First-principles data

We ran r2SCAN+rVV10 on the reaction Se-Se + CH3OH → Se-OCH3 + H-Se of one molecule with one Se-Se bond in GeSe₂ (amorphous) (at one 2.36 Å bond picked for a low transition state, with the attacked Se bonded to 1 Ge and 1 Se, and the leaving Se to 1 Se and 1 Ge at an angle of 101° to the bond, before the molecule comes) (remark: a learned potential made the glass) and found that its Bader charge on the attacked Se atom is -0.23 e and its partial charge (Bader) on the leaving Se is -0.23 e.